- surface formed when 5.1 H atoms per nm² are added to clean Si(100) with p(2×2) dimer buckling, recoil ejection of SiH from the surface, kick along the outward normal to the group SiH as a whole, which has 3 Si-Si bonds to the surface and whose Si lies 1.39 Å below the highest atom, 1.18 nm² cell at 0 K: r²SCAN (remark: Bader's method divides the host's own bonds unreliably) atoms-in-molecules (AIM) charge on the kicked Si before the impulse 0.71 e, pre-recoil average Bader net charge of the silicon atoms bonded to it 0.18 e